- InGaZnO₄ in a low-density amorphous state at 4.75 g/cm³, H atom (of a hydroxyl; nearest O at 0.968 and 2.80 Å; its O has Zn at 2.00 Å (which has 3 O), Zn at 2.04 Å (5 O)) at interstitial H (charge -1; as a hydroxyl; nearest metals Zn at 2.5 Å, Zn at 2.5 Å, Zn at 3.2 Å, Ga at 3.6 Å and In at 3.6 Å): LAK on r2SCAN geometries (remark: such values missed their lab check, which had only other elements; a learned potential made the glass; metals trap two of the electrons, and in HSE06 such forms are almost never as stable as charge +1) quadrupole coupling C_Q of ²H 0.302 MHz, field-gradient asymmetry η 0.03